crystal, system, functional, remark, result
a free-standing (111) film of 2 cation layers cut from monoclinic (P21/c) Hf0.5Zr0.5O2, "Hf and Zr in alternate planes, with 4 H2O taken up on each face per 49 Å² cell", LDA on r2SCAN+rVV10 geometries, not checked against measurements, total energy referenced to the bulk monoclinic (P21/c) crystal and isolated H2O molecules at T = 0 K -404.7 meV per cation
free-standing (101) slab of tetragonal (P42/nmc) ZrO2 with 3 cation layers, "indexed with a = 3.6 Å, b = 3.6 Å, c = 5.2 Å, coverage of 4 H2O per 45 Å² on each surface", PBEsol on r2SCAN+rVV10 geometries, not checked against measurements, total energy referenced to the bulk monoclinic (P21/c) crystal and isolated H2O molecules at T = 0 K -84.5 meV per cation; ΔE_bulk of the parent phase relative to the m-phase (P21/c) 78.7 meV per cation
"free-standing HfO2 slab (parent phase: antipolar orthorhombic Pbca, orientation: (100), cation layers: 6)", "indexed with a = 10.0 Å, b = 5.2 Å, c = 5.0 Å, coverage of 2 H2O per 26 Å² on each surface", r2SCAN on r2SCAN+rVV10 geometries, not checked against measurements, total energy referenced to the bulk monoclinic (P21/c) crystal and isolated H2O molecules at T = 0 K 6.0 meV per cation; ΔE_bulk of the parent phase relative to the m-phase (P21/c) 44.1 meV per cation